{"formula": "InGa2Al2As5", "sg": "Cm", "case": "neutral As monovacancy (next to 4 Ga), cell size N_atoms = 30", "xc": "PBEsol", "mean outward shift of the defect site's first shell of neighbours [Å]": -0.211, "largest shift of a host atom [Å]": 0.575}
{"formula": "Ga3AsBi2", "sg": "Cm", "case": "neutral Bi antisite on the Ga site (next to 2 As and 2 Bi), cell size N_atoms = 30", "xc": "PBEsol", "mean outward shift of the defect site's first shell of neighbours [Å]": 0.291, "largest shift of a host atom [Å]": 0.410}
{"formula": "tetragonal YOCl", "sg": "P4/nmm", "case": "neutral O vacancy, 24-atom cell", "xc": "PBE", "mean outward shift of the defect site's first shell of neighbours [Å]": 0.028, "largest shift of a host atom [Å]": 0.040}
{"formula": "InGa2AlAs4", "sg": "P-4m2", "case": "neutral In monovacancy, cell size N_atoms = 64", "xc": "r2SCAN", "mean outward shift of the defect site's first shell of neighbours [Å]": -0.329, "largest shift of a host atom [Å]": 0.369}
{"formula": "Ga2AlP3", "sg": "P3m1", "case": "neutral P antisite on the Al site (site 2 of 2), cell size N_atoms = 36", "xc": "PBEsol", "mean outward shift of the defect site's first shell of neighbours [Å]": 0.020, "largest shift of a host atom [Å]": 0.040}
{"formula": "Mg3FeB8", "sg": "Cmmm", "case": "neutral Mg monovacancy (site 2 of 2), cell size N_atoms = 24", "xc": "PBE", "mean outward shift of the defect site's first shell of neighbours [Å]": -0.011, "largest shift of a host atom [Å]": 0.079}
{"formula": "InGaP2", "sg": "R-3m", "case": "neutral In vacancy, 28-atom cell", "xc": "r2SCAN", "mean outward shift of the defect site's first shell of neighbours [Å]": 0.111, "largest shift of a host atom [Å]": 0.115}
{"formula": "galena (PbS)", "case": "neutral Pb antisite on the S site, cell size N_atoms = 32", "xc": "PBE", "mean outward shift of the defect site's first shell of neighbours [Å]": 0.126, "largest shift of a host atom [Å]": 0.126}
{"formula": "Pb2HfTiO6", "sg": "P4mm", "case": "neutral O vacancy (next to 1 Hf and 1 Ti), 30-atom cell", "xc": "PBEsol", "mean outward shift of the defect site's first shell of neighbours [Å]": 0.082, "largest shift of a host atom [Å]": 0.244}
{"formula": "BiSb3S3Te3", "sg": "Cm", "case": "neutral Bi-on-Te antisite (5-fold site), 30-atom cell", "xc": "PBE+D3(BJ)", "mean outward shift of the defect site's first shell of neighbours [Å]": -0.052, "largest shift of a host atom [Å]": 0.095}
{"formula": "ZrN", "sg": "P63/mmc", "case": "neutral Zr vacancy, 36-atom cell", "xc": "r2SCAN", "mean outward shift of the defect site's first shell of neighbours [Å]": 0.117, "largest shift of a host atom [Å]": 0.119}
{"formula": "Mg2CdZnO4", "sg": "R-3m", "case": "neutral Zn monovacancy, cell size N_atoms = 32", "xc": "PBEsol", "mean outward shift of the defect site's first shell of neighbours [Å]": 0.103, "largest shift of a host atom [Å]": 0.113}
{"formula": "W2MoSi6", "sg": "C222", "case": "neutral Mo antisite on the Si site (next to 3 Mo, 5 Si and 2 W), cell size N_atoms = 36", "xc": "PBEsol", "mean outward shift of the defect site's first shell of neighbours [Å]": 0.019, "largest shift of a host atom [Å]": 0.072}
{"formula": "PdCoO2 delafossite", "case": "neutral Pd monovacancy, cell size N_atoms = 28", "xc": "PBE", "mean outward shift of the defect site's first shell of neighbours [Å]": 0.030, "largest shift of a host atom [Å]": 0.030}
{"formula": "MgZnO2", "sg": "Pmn2_1", "case": "neutral Mg monovacancy, cell size N_atoms = 32", "xc": "PBE", "mean outward shift of the defect site's first shell of neighbours [Å]": 0.269, "largest shift of a host atom [Å]": 0.450}
{"formula": "Ca3In2As4", "sg": "Pnnm", "case": "neutral As monovacancy (7-fold site), cell size N_atoms = 36", "xc": "PBEsol", "mean outward shift of the defect site's first shell of neighbours [Å]": 0.009, "largest shift of a host atom [Å]": 0.364}